trigonal Mg₅Te₄Se (space group P3m1), electrons in the conduction band by r2SCAN + SOC → maximum PF/τ at 300 K 1.6 ×10¹⁰ W/(m K² s), maximum PF/τ at 600 K 3.0 ×10¹⁰ W/(m K² s), maximum PF/τ at 900 K 4.4 ×10¹⁰ W/(m K² s)
rhombohedral Cr₃NbS₈ (space group R3̄m) by r2SCAN + SOC → magnetic anisotropy energy density 0.0032 MJ/m³, magnetocrystalline anisotropy energy 0.0015 meV per magnetic atom
tetragonal VNiPt₂ (space group I4/mmm) by r2SCAN → principal component of the electric field gradient at the platinum site 5.48 ×10²¹ V/m², quadrupole asymmetry parameter for platinum 0.03
cubic GaSb(110)/orthorhombic LaYO₃(001) interface by r2SCAN+rVV10 with HSE06 band edges → valence band offset Ev(GaSb) − Ev(LaYO₃) 2.97 eV, conduction band offset Ec(GaSb) − Ec(LaYO₃) -2.71 eV
tetragonal Mn₂PdCuN (space group P4/mmm) by r2SCAN + SOC → magnetic anisotropy energy density 0.099 MJ/m³, magnetocrystalline anisotropy energy 0.019 meV per magnetic atom
CaCoSi4O10 (space group Ccce), at 300 K by r2SCAN+U → median velocity of phonons carrying heat along the worst-conducting direction 1.7 km s⁻¹, median relaxation time of heat-carrying phonons along the lowest-κ direction 1.1 ps
rhombohedral HfZrRh₂Sb₂ (space group R3m) by r2SCAN → hole polaron effective mass 0.54 m0
LiMgIrO4 (space group Imma) by r2SCAN → principal component of the electric field gradient at the iridium site -5.20 ×10²¹ V/m², quadrupole asymmetry parameter for iridium 0.56, magnitude of CQ(Ir) 103 MHz, maximum iridium nuclear quadrupole resonance (NQR) frequency 53.9 MHz
tetragonal Sc₅Ni₂Au (space group I4/mcm) by r2SCAN → principal component of the electric field gradient at the gold site 6.58 ×10²¹ V/m², quadrupole asymmetry parameter for gold 0.00
trigonal PbCoPtO₆ (space group P3̄1c) by HSE06 → magnitude of the largest Co magnetic moment within atomic spheres 1.11 μB
triclinic C₁₀H₈MnN₁₄ (space group P1̄) by r2SCAN → mean-field critical temperature 130 K, Curie–Weiss θ -108 K, spin-wave bandwidth 8.1 meV, highest magnon speed 4.6 km s⁻¹
amorphous Bi58Al34Nb8 oxide by r2SCAN (remark: a learned potential made the glass) → total dielectric constant (electronic + ionic) 21.583
Rh2O3(II)-type Ga₂O₃, substitutional Cl on the O site, position 8d, fractional coordinates 0.15, 0.39, 0.4, growth limit with the lowest E_form for this defect by r2SCAN with HSE06 band edges (remark: further charges may be stable) → E_f(q = +1, EF = E_VBM) -0.46 eV
Bi(0001) in contact with Si-terminated CoSi(111) by r2SCAN+rVV10 → work of adhesion (capped at twice the metal surface energy) 0.71 J m⁻²
Ba3AlSn2O9 (space group P-3m1) by r2SCAN → TC 79 K
CrVO4-type TlPO₄, free holes by HSE06 + SOC → thermoelectric power (TEP) at 900 K with doping of 1e+18 per cubic centimetre 774 μV/K, thermoelectric power (TEP) at 900 K with doping of 1e+19 per cubic centimetre 576 μV/K, thermoelectric power (TEP) at 900 K with doping of 1e+20 per cubic centimetre 379 μV/K, thermoelectric power (TEP) at 900 K with doping of 1e+21 per cubic centimetre 188 μV/K
monoclinic PaPuBr₆ (space group C2/m) by r2SCAN+rVV10 → protactinium 6d density of states at the Fermi energy per eV per protactinium atom 0.13, protactinium 5f density of states at the Fermi energy per eV per protactinium atom 1.51, plutonium 6d density of states at the Fermi energy per eV per plutonium atom 0.14, plutonium 5f density of states at the Fermi energy per eV per plutonium atom 1.95, bromine 4p density of states at the Fermi energy per eV per bromine atom 0.014
monoclinic MgCdO₂ (space group Cm), Mg antisite on the Cd site, 2a site (0.75, 0, 0.23), most favorable growth conditions for the defect by r2SCAN with HSE06 band edges → energy of defect formation with the Fermi level at the gap centre 0.20 eV
KCu2(SO4)2(OH)2 (space group C2/m) by r2SCAN → formation enthalpy -1.29 eV atom⁻¹
tetragonal NbAs(001)/hexagonal C(0001) interface by r2SCAN+rVV10 (remark: the work of separation and contact potential missed their lab checks) → work of separation W_sep 0.38 J m⁻², shortest distance across the interface 3.44 Å, CPD 0.17 eV
K5AuBr4 (space group C2/m) by r2SCAN+rVV10 → principal component of the electric field gradient at the gold site -0.68 ×10²¹ V/m², quadrupole asymmetry parameter for gold 0.67, magnitude of CQ(Au) 8.99 MHz, maximum gold nuclear quadrupole resonance (NQR) frequency 4.82 MHz
hexagonal Hf(0001)/trigonal SiO₂(101̄0) interface by r2SCAN+rVV10 (remark: this method failed a lab check: work of separation) → work of separation W_sep 3.02 J m⁻²
monoclinic Co₄RhPt₃ (space group C2/m) by r2SCAN + SOC → orbital moment of Rh with magnetisation in the [0.56 0 1] direction 0.036 μB, orbital moment of Rh with magnetisation in the [−0.06 0 1] direction 0.052 μB
trigonal BaCa(CO₃)₂ (space group P321), temp. 300 K by r2SCAN → lattice thermal conductivity κL in the a direction 1.6 W/(m·K), κL,b 1.6 W/(m·K)
hexagonal PtAgZn₆ (space group P6̄m2) by r2SCAN → principal component of the electric field gradient at the platinum site -2.31 ×10²¹ V/m², quadrupole asymmetry parameter for platinum 0.00
hexagonal SrAs(101̄0)/hexagonal CaTa₄O₁₁(101̄2) interface by r2SCAN+rVV10 → work of separation W_sep 1.48 J m⁻², interface dipole barrier -0.32 eV
hexagonal Sr₃AuIn₃Ge₂ (space group P6̄2m) by r2SCAN → magnitude of CQ(Au) 28.6 MHz, maximum gold nuclear quadrupole resonance (NQR) frequency 14.3 MHz
AgCuF4 (space group P21/c) by r2SCAN → F a-axis RMS displacement at 298 K 0.126 Å, rms displacement u_rms of F along [010] at T = 298 K 0.133 Å, rms thermal displacement of F atoms parallel to c at 298 K 0.140 Å
monoclinic NaPbAuS₂ (space group P2/c) by r2SCAN+rVV10 → principal component of the electric field gradient at the gold site -59.3 ×10²¹ V/m², quadrupole asymmetry parameter for gold 0.12, magnitude of CQ(Au) 785 MHz, maximum gold nuclear quadrupole resonance (NQR) frequency 393 MHz
orthorhombic CaH₂(001)/tetragonal AlInAs₂(001) [zincblende (100)] interface by r2SCAN+rVV10 with HSE06 band edges (remark: this method missed its lab check) → conduction band offset Ec(CaH₂) − Ec(AlInAs₂) 0.60 eV
rhombohedral PuNCl (space group R3̄m) by r2SCAN+rVV10 → E_coh per atom 5.24 eV atom⁻¹, crystallographic density Dx 8.22 g cm⁻³
monoclinic NH₄VO(PO₄)·H₂O (space group P2₁) by r2SCAN+U+rVV10 → N a-axis RMS displacement at 298 K 0.124 Å, rms displacement u_rms of N along [010] at T = 298 K 0.135 Å, rms thermal displacement of N atoms parallel to c at 298 K 0.137 Å, H a-axis RMS displacement at 298 K 0.188 Å, rms displacement u_rms of H along [010] at T = 298 K 0.188 Å, rms thermal displacement of H atoms parallel to c at 298 K 0.206 Å